Simulation summary

bare InP (110) substrate, surface P atom (bonded to 3 In, and to In of the adsorbate; 0.1 Å below the adsorbate-free surface's top heavy atom) beside reacted InMe3 (split into C2H6In (on In and P) and CH3 (on P)), θ = 0.68 nm⁻² | r2SCAN on r2SCAN+rVV10 geometries (remark: other products may be lower) | ground-state partial charge on P from Bader analysis: -0.92 e | Bader charge of P with the core hole (hole charge included): -0.93 e